{"compound": "hexagonal NbZrN2", "space_group": "P-6m2", "system": "biaxial ε∥ = +1.5%, (0001) plane", "method": "SevenNet-l3i5 (machine-learned potential)", "remark": "without LO-TO splitting", "top zone-centre optical mode [1/cm]": 687}